{"compound": "amorphous Ga-Zn-O with Ga:Zn = 1:1", "system": "Ga atom (bonded to 4 O at 1.80 to 1.91 Å), defect-free, quenched sample 3", "method": "HSE06 on r²SCAN geometries", "remark": "such values missed their lab check; a learned potential made the glass; the sign means little, as η is near 1", "quadrupole coupling C_Q of ⁷¹Ga [MHz]": 15.4}
{"compound": "amorphous 3:2:1 indium-gallium-zinc oxide", "system": "Ga atom (bonded to 4 O at 1.82 to 1.90 Å), defect-free, quenched sample 3", "method": "DFT (r2SCAN)", "remark": "such values missed their lab check; a learned potential made the glass", "quadrupole coupling C_Q of ⁷¹Ga [MHz]": -20.5, "field-gradient asymmetry η": 0.33}
{"compound": "amorphous In-Ga-Zn oxide (In:Ga:Zn = 4:1:1)", "system": "Ga atom (bonded to 4 O at 1.83 to 1.86 Å), defect-free, quenched sample 7", "method": "DFT (r2SCAN)", "remark": "such values missed their lab check; a learned potential made the glass", "quadrupole coupling C_Q of ⁷¹Ga [MHz]": 6.8, "field-gradient asymmetry η": 0.80}
{"compound": "amorphous In-Ga-O with In:Ga = 1:2", "system": "Ga atom (bonded to 4 O; to 5 O without the defect; 1.93 Å from the defect) at an O vacancy (charge +2; the missing O was bonded to 3 Ga; nearest metals Ga at 1.9 Å, Ga at 2.2 Å, Ga at 2.6 Å, In at 2.8 Å and Ga at 3.1 Å)", "method": "LAK on r²SCAN geometries", "remark": "such values missed their lab check; a learned potential made the glass; includes a lasting rearrangement of the glass", "quadrupole coupling C_Q of ⁷¹Ga [MHz]": -8.8}
{"compound": "amorphous 1:4:1 indium-gallium-zinc oxide", "system": "Ga atom (bonded to 4 O at 1.83 to 1.87 Å) (the lower in coupling of 2 such), defect-free, quenched sample 8", "method": "HSE06 on r²SCAN geometries", "remark": "such values missed their lab check; a learned potential made the glass", "quadrupole coupling C_Q of ⁷¹Ga [MHz]": -14.0}
{"compound": "a-Ga2O3", "system": "Ga atom (bonded to 5 O; 2.92 Å from the defect) at interstitial H (charge -1; as a hydroxyl; nearest metals Ga at 2.5 Å, Ga at 2.6 Å, Ga at 2.9 Å, Ga at 3.2 Å and Ga at 3.2 Å)", "method": "LAK on r²SCAN geometries", "remark": "such values missed their lab check; a learned potential made the glass; it may ionize in a larger cell; metals trap two of the electrons", "quadrupole coupling C_Q of ⁷¹Ga [MHz]": 26.4}
{"compound": "amorphous 1:2:1 indium-gallium-zinc oxide", "system": "Ga atom (bonded to 4 O; 3.30 Å from the defect) at an O vacancy holding one H (charge -1; as H on metal; the missing O was bonded to 1 In, 1 Ga and 1 Zn; nearest metals In at 1.6 Å, Zn at 1.9 Å, Ga at 2.1 Å, Ga at 3.1 Å and Ga at 3.3 Å)", "method": "DFT (r2SCAN)", "remark": "such values missed their lab check; a learned potential made the glass; it may ionize in a larger cell; metals trap two of the electrons, and in HSE06 such forms are almost never as stable as charge +1; includes a lasting rearrangement of the glass; the sign means little, as η is near 1", "quadrupole coupling C_Q of ⁷¹Ga [MHz]": -8.1, "field-gradient asymmetry η": 0.93}
{"compound": "amorphous In-Ga-Zn oxide (In:Ga:Zn = 3:1:2)", "system": "Ga atom (bonded to 4 O; to 5 O without the defect; 2.70 Å from the defect) at an O vacancy with one H 2.8 Å away (charge -1; as H on metal; the missing O was bonded to 1 In, 1 Ga and 2 Zn; the metals nearest to the vacant site are Ga at 1.5 Å, In at 1.8 Å, Zn at 2.7 Å, Zn at 2.9 Å and Zn at 3.0 Å)", "method": "LAK on r²SCAN geometries", "remark": "such values missed their lab check; a learned potential made the glass; it may ionize in a larger cell; metals trap two of the electrons, and in HSE06 such forms are almost never as stable as charge +1", "quadrupole coupling C_Q of ⁷¹Ga [MHz]": 20.8}